DFT results

At the r²SCAN level, Ca2VAsO7 in Cm (+0.5% uniaxial strain along [100]) shows a volume of 14.6 Å³ per atom. According to r²SCAN, LiCaCoH₆ in F4̄3m, #216 (+1% biaxial strain in the (110) plane) has a volume of 8.7 Å³ per atom. According to r²SCAN, YZnSn₂ in P4/nmm, #129 has a volume of 23.2 Å³ per atom. At the PET-OMAD-S (machine-learned potential) level, CaCdCu4O6 in Pmm2 (-1.5% biaxial strain in the (100) plane) shows a volume of 11.7 Å³ per atom.